First-principles data

| Compound | Case | Functional | Remark | Result |
|---|---|---|---|---|
| rocksalt (RS) ZnO supercell with 4.17 substitutional Li atoms per 100 cation sites and 2.08 compensating vacancies per 100 O sites | fully relaxed Zn$_{46}$Li$_{2}$O$_{47}$ supercell, one special quasi-random structure | r2SCAN+rVV10 | - | volume per cation site 19.17 Å³ |
| polar orthorhombic (Pca21) ZrO2 with Al on 12.5% of the cation sites and compensating vacancies on 3.12% of the O sites | (111) film at +2% biaxial strain, one quasi-random Zr28Al4O62 cell, lowest unconstrained path found for polarization reversal in 32 formula units | r2SCAN+rVV10 | the polar phase is strongly distorted | volume per cation at the transition state 33.62 Å³; calculated energy band gap (at the transition state) 3.96 eV |
| lanthanum-doped tetragonal Hf$_{0.25}$Zr$_{0.75}$O$_{2}$ (space group P42/nmc) with La on 6.25% of its cation sites and compensating vacancies on 1.56% of its O sites | fully relaxed Zr$_{23}$Hf$_{7}$La$_{2}$O$_{63}$ supercell, one special quasi-random structure | r2SCAN+rVV10 | - | volume per cation site 34.12 Å³ |
| vacancy-compensated Sr-doped Pca2₁ Hf$_{0.25}$Zr$_{0.75}$O$_{2}$, Sr on 6.25% of cation sites and vacancies on 3.12% of O sites | fully relaxed, one Zr$_{23}$Hf$_{7}$Sr$_{2}$O$_{62}$ SQS, uniform shift-across (SA) switching path through Pbcm, O passing through the cation planes | r2SCAN+rVV10 | - | volume per cation at the transition state 33.65 Å³; calculated energy band gap (at the transition state) 3.83 eV |